Chevrel phase LuMo6S8, +2.4% biaxial strain parallel to (0001), zero out-of-plane strain / DFT (PBEsol) (remark: doubtful) / density of states within about 0.4 eV of the Fermi level 0.282 states/eV per atom
CuAc4HgGe2 (R-3m) / DFT (r2SCAN) / energy of formation -0.49 eV/atom